r2SCAN+rVV10 predicts that an isolated slab with 3 metal-atom layers built from bulk ferroelectric Pca21 ZrO2 in the (010) orientation (polar axis ∥ c, adsorbate-free) (remark: not checked against measurements; it may have no barrier to the lower form; only metastable) has a surface energy σ (mean of both faces) of 2.38 J m-2, an E_rel (reference: bulk monoclinic P21/c) of 1360.3 meV per cation, an E − E_min (E_min: lowest energy found for this film) of 394 meV per cation and a vacuum-level difference ΔE_vac between the two sides (absolute value) of 0.33 eV.
LDA on r2SCAN+rVV10 geometries gives a free-standing (110) slab of tetragonal (P42/nmc) HfO2 with 7 cation layers (indexed with a = 3.6 Å, b = 3.6 Å, c = 5.2 Å, no adsorbates, symmetry imposed) (remark: not checked against measurements; keeps its phase only while its symmetry is held) a surface energy σ (mean of both faces) of 2.20 J m-2, an E_rel (reference: bulk monoclinic P21/c) of 624.9 meV per cation and a vacuum-level difference ΔE_vac between the two sides (absolute value) of 0.00 eV.
r2SCAN+rVV10 predicts that a free-standing (010) slab of nonpolar orthorhombic (Pbcn) Hf0.5Zr0.5O2 with 6 cation layers (indices in the a, b, c = 4.9, 5.7, 5.2 Å setting, Hf/Zr alternating plane by plane, after adsorption of 1 H2O per side per 26 Å² cell) (remark: this method missed its lab check; it may have no barrier to the lower form; only metastable) has a surface energy σ (mean of both faces, relative to the crystal and free H2O at 0 K) of 0.75 J m-2 and a ΔE_ads per H2O vs. the bare slab (exothermic if negative) of -1.406 eV.